formula & system & functional & remark & result \\
\hline
amorphous Si3N4 with 4.3 NH2 and 4.3 NH per nm² & etch step (*N)2SiF2 + HF(g) → (*N)SiF3 + *NH (HF breaking the Si-N back bond, with a neighbouring group of the surface as the proton's relay; once the site has reacted with 1 HF; the site also has a dative bond to *NH), at the Si that starts bonded to F at 1.64, F at 1.68, N at 1.86, N at 1.96 and N at 1.97 Å, whose 1.86 Å bond breaks, 1.16 nm² cell & HSE06-D3(BJ)//r2SCAN+rVV10 & r2SCAN+rVV10 missed its lab check on barriers; its edge-sharing tetrahedra may be unusually reactive; one patch of a glass that a learned potential made; one site of one small amorphous model; other bonds change too; the surface is metastable, as it has a lower form & E$_a$,rev 4.34 eV \\
α-cristobalite SiO2(101) with 4.9 single silanols per nm² & reaction O-Zr(NMe2)3* + NH3 → O-Zr(NH2)(NMe2)2* + HNMe2 (co-reactant's ligand exchange; following O-H* + Zr(NMe2)4 → O-Zr(NMe2)3* + HNMe2; the grafted Zr is bonded to one O and one OH of the surface), 1.63 nm² cell & ωB97M-V//r2SCAN+rVV10 with a CCSD(T) cluster correction & r2SCAN+rVV10 missed its lab check on barriers; a barrierless path may exist; a lower path may exist; other bonds change too & E$_b$,rev referenced to the adsorbed products 2.43 eV \\
an O vacancy near the interface of amorphous Al2O3 on bixbyite In2O3(001) & 5.1 Å into the amorphous Al2O3 from interface 2, total charge +1, reaction: H in the O vacancy → the vacancy + H on a nearby anion & HISS & one path at one site in one model; the products have a lower arrangement; not checked against measurements & E$_a$,rev 0.05 eV; energy difference between final and initial states, E$_f$ − E$_i$ 2.64 eV \\
H-terminated Si(100)-(2×1) (one H per dimer atom) & etch step (*Si)SiBr3 → *SiBr + SiBr2(g) (SiBr2 leaving; once the site has reacted with 2 HBr), computational cell spanning 1.18 nm² in the surface plane & HSE06-D3(BJ)//r2SCAN+rVV10 & r2SCAN+rVV10 missed its lab check on barriers; may include the relief of strain in an etched pit; the saddle may be that of another motion & reverse activation barrier with respect to the adsorbed final state 0.08 eV \\
amorphous HfO$_2$ with 6.7×10¹⁴ F atoms/cm² & etch step *HfF4 + *O + HF(g) + H2O(g) → *HfF4-F + *O-H + H2O(g) (HF splitting its H-F bond over HfF4 and O, with H2O as the proton's relay), Hf site with initial d(Hf–O) = 1.96, 2.03, 2.03 Å and d(Hf–F) = 2.16, 2.18, 2.25, 2.43 Å, 1.19 nm² supercell & rev-vdW-DF2//r2SCAN+rVV10 & not checked against measurements; a barrierless path may exist; a higher saddle may lie on the way; one patch of a glass that a learned potential made; one site of one small amorphous model; other bonds change too; the product isn't quite the equation's; the saddle covers only a later part of the step; the saddle covers only part of the step; the surface is metastable, as it has a lower form & reverse barrier height referenced to the adsorbed products 0.26 eV \\
a-Al$_2$O$_3$/a-InGaZnO$_4$ interface with a nearby oxygen vacancy & 2.5 Å into the amorphous InGaZnO4 from interface 2, total charge +1, reaction: H in the O vacancy → the vacancy + H on a nearby anion & HISS & one path at one site in one model; a doubtful saddle; an end point may not be fully relaxed; may include a change elsewhere in the stack; no saddle lies above both ends; more than one step, with one saddle converged; the products have a lower arrangement; not checked against measurements & E$_a$,rev 0.00 eV \\
Si$_4$O$_5$N$_2$ on Si(001) & Si dangling bond (backed by three Si, a model of the Pb1 centre) near the interface, 1.0 Å into the Si from interface 2, total charge +1, reaction: Si-H + H in a bond of the channel → bare Si + H2 & DFT-r2SCAN & one path at one site in one model; the H2 is bound to the site; the same calculation in HSE06 missed its lab check & E$_a$,rev 0.42 eV \\
SiO2 on Si0.75Ge0.25(110) strained to Si & Si dangling bond (backed by three Si, a centre of the Pb family) near the interface, 0.9 Å into the Si0.75Ge0.25 from interface 1, total charge 0, reaction: Si• + H2 → Si-H + H & DFT-HSE06 & one path at one site in one model; the released atom ends up bonded, not free; the products have a lower arrangement; this method missed its lab check & E$_a$,rev 0.74 eV \\
O dangling bond (backed by one Si) near the interface of SiO2 on the polar faces of 4H-SiC & 3.3 Å into the amorphous SiO2 from interface 1, the Si face, (0001), of 4H-SiC against SiO2, total charge 0, reaction: O-H → bare O + H on a nearby anion & DFT-r2SCAN & one path at one site in one model; the products have a lower arrangement; not checked against measurements & E$_a$,rev 0.05 eV; energy difference between final and initial states, E$_f$ − E$_i$ 2.56 eV \\
Ge(111) with one Br on each top Ge atom & etch step (*Ge)2GeBr2 + HBr(g) → (*Ge)GeBr3 + *GeH (HBr breaking the Ge-Ge back bond; once the site has reacted with 1 Br2), simulation cell with a 1.25 nm² cross-section parallel to the surface & RPBE//r2SCAN+rVV10 & r2SCAN+rVV10 missed its lab check on barriers; a barrierless path may exist; a higher saddle may lie on the way; an adsorbed atom starts beneath the surface; includes the strain of a crowded layer; other bonds change too; the saddle covers only a later part of the step; the saddle covers only part of the step & reverse reaction barrier 1.08 eV \\
H-covered diamond(111) & reaction H* + H* → H2(g) (recombinative desorption) at two neighbouring top atoms (C-H and C-H), calculated in a cell of 0.88 square nanometers & HSE06-D3(BJ)//r2SCAN+rVV10 & r2SCAN+rVV10 missed its lab check on barriers; a spin crossing wasn't calculated; a structure isn't fully relaxed & reverse activation barrier E$_a$,r with respect to the adsorbed products 0.18 eV \\
fluorinated monoclinic ZrO2(-111), with 18.0 F per nm² & etch step *ZrF5 + *O + HF(g) + HF(g) → *ZrF5-F + *O-H + HF(g) (HF splitting its H-F bond over ZrF5 and O, with a second HF as the proton's relay), computational cell spanning 1.33 nm² in the surface plane & r2SCAN+rVV10 & not checked against measurements; a higher saddle may lie on the way; other bonds change too; the barrier may be largely the molecule's release from another site; the product isn't quite the equation's; the saddle covers only a later part of the step; the saddle covers only part of the step; the surface is metastable, as it has a lower form & reverse activation barrier with respect to the adsorbed final state 0.81 eV \\
clean GaAs(111)B-2×2 & reaction Ga(CH3)3(g) → Ga(CH3)2* + CH3* (dissociative adsorption) at two atoms of one trimer (bare As and bare As), 1.66 nm² cell & ωB97M-V//r2SCAN+rVV10 & r2SCAN+rVV10 missed its lab check on barriers; other bonds change too & E$_a$,rev 0.82 eV \\
Ga dangling bond (back-bonds to two As and one O) near Al$_2$O$_3$ on In$_{0.5}$Ga$_{0.5}$As(001) with a cation-terminated surface & 0.5 Å into the In0.5Ga0.5As from interface 2, the lower cation-terminated (001) face of In0.5Ga0.5As against Al2O3, total charge 0, reaction: Ga• + H2 → Ga-H + H & DFT-HSE06 & one path at one site in one model; the released atom ends up bonded, not free; not checked against measurements & E$_a$,rev 0.08 eV \\
a regular Zn-O bond near the interface of amorphous HfO2 on amorphous InGa3Zn2O8 & 0.3 Å into the amorphous HfO2 from interface 1, total charge 0, reaction: Zn-O + H2O → Zn-OH + H-O & HISS & one path at one site in one model; an end point may not be fully relaxed; the path dips below its end; not checked against measurements & E$_a$,rev 0.64 eV; energy difference between final and initial states, E$_f$ − E$_i$ 0.56 eV \\
hydrogen-covered 4H-SiC(000-1) & reaction H* + H* → H2(g) (recombinative desorption) at two neighbouring top atoms (C-H and C-H), cell cross-section 0.98 nm² parallel to the surface & RPBE//r2SCAN+rVV10 & r2SCAN+rVV10 missed its lab check on barriers; a spin crossing wasn't calculated; its electronic state is in doubt & E$_b$,rev referenced to the adsorbed products 0.39 eV \\
fluorinated rutile GeO2(110), with 5.6 terminal F and 5.6 bridging F per nm² & etch step *GeF2 + HF(g) → *GeF2-F + H (on 1 O) (HF splitting its H-F bond), at a site with one Ge that starts bonded to O at 1.84, O at 1.84, O at 1.86, O at 1.86, F at 1.92 and F at 1.92 Å, 1.07 nm² cell & RPBE//r2SCAN+rVV10 & not checked against measurements; other bonds change too; sensitive to the slab's thickness; the product isn't quite the equation's & E$_a$,rev 0.35 eV \\
three-coordinated Si dangling-bond site (all three neighbours Si) near the interface of HfO$_2$/SiO$_2$ on a Si(001) substrate & 0.6 Å into the Si from interface 4, the lower (001) face of Si against SiO2, total charge 0, reaction: Si• + NH3 → Si-NH2 + H & RPBE & one path at one site in one model; the released atom ends up bonded, not free; the bonds that change differ from those named; the products have a lower arrangement; not checked against measurements & E$_a$,rev 0.21 eV; energy difference between final and initial states, E$_f$ − E$_i$ 1.16 eV \\
an O vacancy near the interface of amorphous HfO2 on amorphous InGaZnO4 & 2.4 Å into the amorphous InGaZnO4 from interface 1, total charge +1, reaction: H in the O vacancy → the vacancy + H on a nearby anion & HISS & one path at one site in one model; the products have a lower arrangement; not checked against measurements & E$_a$,rev 0.58 eV; energy difference between final and initial states, E$_f$ − E$_i$ 0.89 eV \\
otherwise clean Si(001)-2×1 with rebonded SB steps & reaction CH3* + H* → CH4(g) (recombinative desorption) at the two atoms of the upper terrace's last dimer (Si-CH3 and Ge-H), 4.73 nm² cell & rev-vdW-DF2//r2SCAN+rVV10 & r2SCAN+rVV10 missed its lab check on barriers; a structure isn't fully relaxed; its electronic state is in doubt; the steps were kept buckled, though a level form with spins is lower in some methods & E$_b$,rev referenced to the adsorbed products 1.18 eV \\
SiO2 on Si(001) & Si dangling bond (backed by three Si, a model of the Pb1 centre) near the interface, 0.6 Å into the Si from interface 2, total charge 0, reaction: Si-H + H2O → Si-OH + H2 & HISS & one path at one site in one model; the products have a lower arrangement; not checked against measurements & E$_a$,rev 1.69 eV; energy difference between final and initial states, E$_f$ − E$_i$ -0.05 eV \\
W(110) with 0.9 F per nm² on its terrace & etch step *W + *F → WF(g) (the W is an adatom, and takes F from the terrace), 1.13 nm² cell & r2SCAN+rVV10 & not checked against measurements; a higher saddle may lie on the way; a structure isn't fully relaxed; the saddle may be that of another motion & reverse barrier height referenced to the adsorbed products 0.31 eV \\
(110) surface of molybdenum carrying 3.6 Cl per nm² on the terrace & etch step *MoCl3 + *Cl → MoCl4(g) (the Mo is an adatom, and takes Cl from the terrace), simulation cell with a 1.12 nm² cross-section parallel to the surface & RPBE//r2SCAN+rVV10 & not checked against measurements; a structure isn't fully relaxed; its electronic state is in doubt & reverse barrier height referenced to the adsorbed products 0.45 eV \\
bare α-Al2O3(0001) & ligand transfer O* + Hhfac → O-H* + hfac*, which hands hfac to a top Al atom (originally bonded to 3 O), 1.37 nm² cell & ωB97M-V//r2SCAN+rVV10 & not checked against measurements; a barrierless path may exist; a higher saddle may lie on the way; a lower path may exist; the saddle covers only a later part of the step; the saddle covers only part of the step; the saddle may be that of another motion & reverse reaction barrier 0.03 eV \\
Co(0001) with 7.1 Cl per nm² on its terrace & etch step *CoCl + *Cl → CoCl2(g) (the Co is an adatom, and takes Cl from the terrace), 0.84 nm² cell & r2SCAN+rVV10 & not checked against measurements; the product is barely a minimum & reverse barrier height referenced to the adsorbed products 0.00 eV \\
an O vacancy near the interface of amorphous SiO2 on amorphous InGaZnO4 & 6.3 Å into the amorphous InGaZnO4 from interface 2, total charge +2, reaction: H in the O vacancy + H on a nearby anion → the vacancy + H2 & HISS & one path at one site in one model; the end is hardly a minimum; not checked against measurements & E$_a$,rev 0.06 eV \\
fivefold site of ScF$_3$(100) & ligand transfer F* + BCl3 → Cl* + BFCl2, which hands Cl to a top Sc atom (originally bonded to 5 F), simulation cell with a 1.62 nm² cross-section parallel to the surface & RPBE//r2SCAN+rVV10 & r2SCAN+rVV10 missed its lab check on barriers; a higher saddle may lie on the way; a lower path may exist; the saddle covers only part of the step & reverse barrier height referenced to the adsorbed products 0.69 eV \\
Si₂Ge≡Ge• centre near the SiO$_2$/relaxed Si$_{0.25}$Ge$_{0.75}$(001) interface & 0.9 Å into the Si0.25Ge0.75 from interface 1, total charge +1, reaction: Ge-H + H on an anion → bare Ge + H2 & DFT-r2SCAN & one path at one site in one model; the same calculation in HSE06 missed its lab check & E$_a$,rev 0.51 eV \\
host-network oxygen near the interface of a-InGa$_3$Zn$_2$O$_8$ covered by a-Al$_2$O$_3$ & 0.8 Å into the amorphous InGa3Zn2O8 from interface 2, total charge +1, reaction: O-H → H on another O, sought towards the channel's middle & HISS & one path at one site in one model; an end point may not be fully relaxed; a higher saddle may be missing; not checked against measurements & E$_a$,rev 0.55 eV \\
Si$_2$N$_2$O on Si(001) & Si dangling bond (backed by three Si, a centre of the Pb family) near the interface, 0.8 Å into the Si from interface 1, total charge +1, reaction: Si-H → bare Si + H in a nearby bond & HISS & one path at one site in one model; the same calculation in HSE06 missed its lab check & E$_a$,rev 0.98 eV \\
(0001) surface of AlN with 3/4 of the first-layer aluminum atoms bonded to OH and 1/4 to H$_2$O & etch step *Al + *OH + HBr(g) → *Al-Br + H2O(g) (HBr turning OH into H2O), computational cell spanning 1.00 nm² in the surface plane & r2SCAN+rVV10 & not checked against measurements; a higher saddle may lie on the way; other bonds change too; the polar slab has an unscreened field; the saddle covers only a later part of the step; the saddle covers only part of the step; the saddle may be that of another motion; the surface is metastable, as it has a lower form & reverse activation barrier with respect to the adsorbed final state 0.07 eV \\
a Si dangling bond (backed by two Si and one O) near the interface of HfO2 on Si(001) & 0.6 Å into the Si from interface 2, the lower (001) face of Si against HfO2, total charge 0, reaction: Si-H + H′2 → Si-H′ + HH′ & HISS & one path at one site in one model; the products have a lower arrangement; the same calculation in HSE06 missed its lab check & E$_a$,rev 1.59 eV \\